With DFT (r2SCAN), we obtain for LiSr2Mg2ScN4 (space group P21/m) a formation energy of -1.0 eV/atom.
Calculations on Li13N12Zn11 (space group P1) with DFT (r2SCAN) yield a formation energy of -0.4 eV/atom.